Calculated properties

ordered Sc0.5In0.5N in P4/nmm, neutral scandium vacancy defect, 32-atom supercell | hybrid DFT (HSE06) | calculated maximum gap around the Fermi energy 1.312 eV | calculated energy of the lowest unoccupied state relative to the highest occupied state 0.000 eV
GaAlPSb in R3m | DFT-PBE | N(E) within ~0.4 eV of EF 0.084 states/eV per atom